First-principles data

Na$_{2}$CdSiO$_{4}$ [I$\bar{4}$]
functional: DFT-PBEsol
atomic volume: 13.7 A^3/atom

La3Al [Pm-3m], (100) surface
functional: DFT-PBE
surface energy: 0.80 J/m2

ordered PtTe$_{0.5}$Se$_{0.5}$S [Pmc2$_{1}$]
functional: hybrid DFT (HSE06)
calculated E$_{g}$: 0.43 eV

BaScCu$_{4}$ [P6/mmm], (0001)-oriented surface, same facet, different termination
functional: DFT (r2SCAN)
surface energy: 0.93 J/m2